DFT results

Compound; System; Method; Remark; Result
otherwise H-covered Ge(110); reaction SiH3Cl(g) → SiH3* + Cl* (dissociative adsorption) at two bonded surface atoms (bare Ge and bare Ge), 1.36 nm² cell; transition-state theory on RPBE//r2SCAN+rVV10; r2SCAN+rVV10 missed its lab check on barriers; "log10 of the reaction rate per free site in s⁻¹ from the gas at 1 Torr and 300 °C -6.1; log10 of the reaction rate per free site in s⁻¹ from the gas at 1 Torr and 400 °C -4.9; log10 of the reaction rate per free site in s⁻¹ from the gas at 1 Torr and 500 °C -4.0"
monoclinic hafnium oxide; interstitial C atom, charge +2, atom: Hf with 7 O at 2.02 to 2.25 Å and 1 C at 2.62 Å, 2.6 Å from the defect; PBEsol ΔSCF on r2SCAN geometries; "such values missed their lab check, which had only other elements; the frozen core may make Hf's shifts 10 to 20% too large"; ΔBE(Hf 4f) vs. defect-free bulk 0.75 eV